With DFT-HSE06, we obtain for Al6 Ba4 O13 [R32] a calculated direct band gap of 5.19 eV. Calculations on O3-NaScO₂ with r2SCAN+rVV10 yield a calculated direct band gap of 5.25 eV. Calculations on Ag1 F4 Li1 [I4/mcm] with DFT-HSE06 yield a calculated direct band gap of 3.16 eV and a calculated band gap in the presence of spin-orbit coupling of 3.07 eV. With DFT-HSE06, we obtain for LiNbO2 [P-6m2] a calculated direct band gap of 2.46 eV and a calculated band gap in the presence of spin-orbit coupling of 2.40 eV.